Simulation summary

| formula | space group | system | theory | result |
|---|---|---|---|---|
| tetragonal Ti2TaMoNi2 | P4mm, No. 99 | - | PET-OMat-S (machine-learned potential) | lowest optical-branch frequency at the BZ center (negative for an imaginary mode) 68.60 cm⁻¹ |
| ilmenite-type magnesium metagermanate | - | -1.5% uniaxial strain along [1-100] | rigid-ion Morse (force field) | strain energy 2.165 meV/atom; applied uniaxial stress (σ > 0 for tension) -4.717 GPa |